formula & symmetry & case & method & remark & result \\
\hline
MoFe₄ & I4/m, #87 & - & DFT (r2SCAN) & doubtful & net spin moment 1.77 μB/atom \\
BiCoO3 & Pnma & (001) surface, 10.6 Å film & DFT (r2SCAN) & - & IP 4.40 eV \\
beta-Al₂TiO₅ & Cmcm, #63 & - & vdW-DF-cx & - & calculated max. energy gap near EF 3.029 eV; calculated occupied-unoccupied gap 3.029 eV \\
Zr6ZnSb2 & P-62m & (10-10) surface, 6.6 Å film & DFT (r2SCAN) & - & average nearest-neighbor distance 2.822 Å; distance between the top and bottom atomic planes of the slab 4.589 Å; minimum interatomic distance 2.661 Å \\
TiBi & P4/nmm & sheet, 3 layers & rev-vdW-DF2 & - & near-Fermi-level density of states (DOS, window half-width ≈ 0.2 eV) 0.829 states/eV per atom \\
(101̄1) Ba₂Ag₆In surface & P3̄m1, #164 & 8.2 Å film & BLYP & doubtful: it includes the strain energy of another functional's geometry & γ_surf 0.55 J/m2 \\
Ba2Au7Bi & P-4m2 & Cd substituting for Bi, 1 in 4 & DFT (r2SCAN) & - & a-axis lattice constant 4.555 Å; c 12.12 Å; mean dopant–neighbour distance over the 8 closest atoms 2.967 Å; lattice volume change on a per-atom basis -0.532 % \\
InAl₆P₄As₃ & R3m, #160 & Ge substituting for P (site 3 of 4), 1 in 12 & BLYP & doubtful: it includes the strain energy of another functional's geometry & ΔE_sub 1.97 eV \\